First-principles data

formula & space group & system & functional & nearest-neighbor Li-Ga distance (charge state +4) [Å] & Li displacement from the ideal lattice site, charge state +4 [Å] & nearest-neighbor Li-P distance (charge state 0) [Å] & Li displacement from the ideal lattice site, charge state 0 [Å] & nearest-neighbor Li-P distance (charge state -1) [Å] & Li displacement from the ideal lattice site, charge state -1 [Å] \\
\hline
GaAl3P4 & P-43m & Li on Al's site, an ordered alloy & DD-RSH-CAM & 2.45 & 2.41 & 2.35 & 0.02 & 2.35 & 0.05 \\